Computed values

Within DFT (r2SCAN), PtHf4Si5 (C2/m, no. 12) is found to have an E_f of -0.8 eV per atom.

Within DFT (r2SCAN), the (10-11) surface plane of Fe7B3 (P63mc, no. 186) is found to have a surface energy per unit area of 2.6 J/m².

HfFe2Se4 (C2/m, no. 12) was studied in r2SCAN+rVV10, where its calculated density equals 6.30 g/cc, its decomposition energy (negative if stable) equals 75 meV atom⁻¹ and its cohesive energy equals 4.71 eV per atom.

NiRbO2 (P-1, no. 2) was studied in DFT (r2SCAN), where its rigidity modulus equals 21 GPa and its Young's modulus (Y) equals 55 GPa.

CaCl2 (Pbca, no. 61) was studied in DFT (r2SCAN), where its E_f equals -2.7 eV per atom. Experimentally, CaCl2 (Pnnm) has a formation enthalpy of -795 kJ/mol (298.15 K).

KSrBe2B2O6F (P63/m, no. 176) was studied in DFT (r2SCAN), where its E_f equals -3.0 eV per atom.

Within DFT (r2SCAN), FeSrBa2N3 (P21/m, no. 11) is found to have a maximum local moment m_max of 1.59 μB, a magnetization of 0.00 T and an energy of the lowest non-ferromagnetic order relative to the ferromagnetic state of -58 meV per magnetic atom.

Al2C (P21/c, no. 14) was studied in DFT (r2SCAN), where its calculated density equals 2.84 g/cc, its decomposition energy (negative if stable) equals 57 meV atom⁻¹, its cohesive energy equals 5.05 eV per atom and its DOS(EF) equals 0.10 per eV per atom.

Within r2SCAN+rVV10, Zn2HgTe3 (Cc, no. 9) is found to have a calculated density of 6.57 g/cc, a decomposition energy (negative if stable) of 4 meV atom⁻¹ and a cohesive energy of 2.34 eV per atom.

WZr3N6 (Ia-3, no. 206) was studied in r2SCANh, where its V/N equals 12 Å³/atom.

Within r2SCAN+DMFT at 600 K with J = 1 eV and a fixed double counting, MnZr6Te2 (P-62m, no. 189) (j: 1.0, double counting: fixed, bands: r2scan, kelvin: 600) is found to have a magnetic-ion PDOS normalized to the total DOS at the poorer DMFT gap edge (0 when the gap is absent or determined by a wide band) of 0.00 %.

Within DFT (r2SCAN), B2 CdO is found to have a magnetization M of 0.0 Bohr magnetons per atom.

Within r2SCAN+rVV10, HgGaTeSeBr (Cm) is found to have a V/N of 31 Å³/atom.

CoNiSeS3 (P21, no. 4) was studied in DFT (r2SCAN), where its V/N equals 15 Å³/atom.

MnCo3Se4 (P-3m1, no. 164) was studied in r2SCAN+rVV10, where its calculated density equals 6.97 g/cc, its decomposition energy (negative if stable) equals 77 meV atom⁻¹, its cohesive energy equals 4.04 eV per atom and its DOS(EF) equals 0.41 per eV per atom.

Within DFT (r2SCAN), the (114) surface of LiAsN2 (I-42d) (remark: may be polar) is found to have a surface energy per unit area of 1.5 J/m².